{"formula": "Ni2Ge", "sg": "#194", "case": "+0.8% uniaxial strain parallel to [11-20]", "xc": "GGA-PBEsol", "volume [Å³/atom]": 11.4}
{"formula": "Ga4B3As7", "sg": "R3m", "case": "+2% biaxial strain in the (0001) plane", "xc": "GGA-PBEsol", "volume [Å³/atom]": 19.3}